DFT results

Ta4Ir5As5 (space group I-4), (231) facet by PBEsol (remark: may be polar) => surface energy 1.96 J/m2
ZnBeWMoN4 (space group Pm) by r²SCAN => net moment 0.00 μB/atom
Sc5MgSi (space group P-1) by r²SCAN (remark: the magnetic order is undecided) => net moment 0.00 μB/atom
Ca3LaNi2Co2N4 (space group P-4), (112) facet by r²SCAN => surface energy 1.34 J/m2
ordered GeSe0.75S0.25 (space group P-1), (001) facet by r²SCAN+rVV10 => ionization energy 5.03 eV
CaMoO3 (space group P-1) by HSE06 => theoretical band gap 1.15 eV
SbPO4 (space group P4/nmm) by r²SCAN+rVV10 => density 4.32 g/cm³, energy above competing phases 134 meV/atom, cohesive energy 4.89 eV/atom; vs measured: SbPO4 (P21/m): density 4.45 g/cm³ (X-ray density)
Eu3Hf3Sb4 (space group P-31m) by r²SCAN => volume 29.6 Å³/atom
InGe3N3 (space group C2/m) by r²SCAN => energy of formation 0.02 eV/atom
Ca2CrOsO6 (space group P21/c) by r²SCAN+U => density 6.23 g/cm³, energy above competing phases -29 meV/atom
Bi2MoO5 (space group P1) by r²SCAN+rVV10 => density 8.10 g/cm³, energy above competing phases 56 meV/atom, cohesive energy 4.84 eV/atom, states at Fermi level 0.05 per eV per atom
BiGa3O6 (space group Pna21), no spin by r²SCAN+U+rVV10 => theoretical band gap 3.19 eV